Compound  Symmetry  Case  Theory  Remark  Result
TiNb2Ga4  I4/mmm  V substituting for Ti, 1 in 4  HSE06  doubtful: the cell isn't fully relaxed  substitution energy 0.49 eV
Al2SiS  #122  Ni-for-Al substitution, 1 out of 32  r2SCAN  -  lattice constant a 5.530 Å; lattice constant c 11.20 Å; mean distance from the doped site to its 4 nearest neighbours 2.288 Å; change in volume per atom -1.099 %
hexagonal perovskite Nb4Ba5O15  -  Ga-for-Nb substitution (3-fold site), 1 out of 4  HSE06  -  calculated gap between filled and empty levels 1.429 eV; net spin moment of the cell 2 μB; largest spin moment on one atom 0.624 μB
NbTa2Hf4C7  #12  -  PBEsol  -  density of states within about 0.4 eV of the Fermi level 0.255 states/eV per atom; energy of mixing from Hf4Nb3C7 and Hf4Ta3C7 in the C2/m structure -0.932 meV/atom
Fe2YbGe2 (100)  #139  3.9 Å thick  PBEsol  doubtful  density of states within about 0.2 eV of the Fermi level 1.329 states/eV per atom; spin polarisation near the Fermi level -35.65 %
PdCoLaP2  #129  -  PET-OMat-S (machine-learned potential)  -  energy of formation -1.06 eV/atom
Zr4NO (110)  #109  5.4 Å thick  r2SCAN  doubtful: it includes the strain energy of another functional's geometry  surface energy 2.34 J/m2
TiCoPtGa  I-4m2  (100) surface, 7.7 Å film  r2SCAN  -  mean distance to the nearest neighbour 2.498 Å; distance between the film's outermost nuclei 6.378 Å; shortest distance between two atoms 2.443 Å
Ag3PtPd4  #6  -  PET-OMAD-S (machine-learned potential)  -  shear modulus (Hill average) 52.78 GPa; Young's modulus (Hill average) 142.9 GPa; highest zone-centre vibration of the computed cell 206.4 cm⁻¹; energy of mixing from Pt5Ag3 and Pd5Ag3 in the Amm2 structure -5.013 meV/atom; Poisson's ratio (Hill average) 0.354; longitudinal speed of sound in a polycrystal 4.269 km/s
L10 AuCu  P4/mmm  Pb substituting for Au, 1 in 16  HSE06  -  density of states within about 0.4 eV of the Fermi level 0.212 states/eV per atom
NiCo3  #221  -  PBEsol  -  volume 10.4 Å³/atom
NbPtCu  P-6m2  (11-20) surface, 8.6 Å film  r2SCAN  -  work function 4.69 eV
AlInSc (11-20)  #187  13.9 Å thick  WC  -  density of states within about 0.2 eV of the Fermi level 0.536 states/eV per atom
Ti2SbTe2  #166  nanosheet, layer number N = 1  PBEsol+DMFT  -  largest lasting moment of a d shell in the paramagnet 0.199 μB; largest instantaneous moment of a d shell 1.600 μB; mass enhancement of the quasiparticles 1.231
Al3GaIn2Sb6  #25  neutral Sb on the Al site (site 1 of 2), 48-atom simulation cell, with respect to the elemental phases  HSE06  -  defect formation energy 1.97 eV
In5AgLa6 (010)  #65  8.2 Å thick  r2SCAN  -  work function 3.45 eV
MnIrPt2  P4/mmm  neutral Mn-on-Ir antisite, 32-atom cell  HSE12s  -  density of states within about 0.4 eV of the Fermi level 0.520 states/eV per atom; spin polarisation near the Fermi level 1.50 %; largest spin moment on one atom 4.484 μB
PbCd5S3Se3  Cm  neutral Se interstitial, 36-atom cell, from the pure elements  HSE06  -  defect formation energy 1.13 eV
Fe6BSiGe  #174  -  WC  -  energy of formation -0.30 eV/atom
Fr5HF4  #87  -  HSE12+SOC  -  calculated band gap 4.04 eV
CrVNb2  #65  -  PBEsol  -  lattice constant a 4.341 Å; lattice constant b 4.387 Å; lattice constant c 6.220 Å; density 8.096 g/cm³; mean distance to the nearest neighbour 2.659 Å; mean distance from V to its 8 nearest neighbours 2.702 Å
Al3Cu4Ir3 (100)  #10  11.3 Å thick  HSE06  -  density of states within about 0.2 eV of the Fermi level 0.309 states/eV per atom
Ga6Y2La  #162  neutral Ga vacancy defect, 27-atom simulation cell, with respect to the elemental phases  PET-OMat-S (machine-learned potential)  -  defect formation energy 1.63 eV
MnTiO4  #14  S-for-O substitution (next to 1 Mn and 2 Ti), 1 out of 24  PBEsol  -  net spin moment of the cell 0.000 μB; largest spin moment on one atom 2.368 μB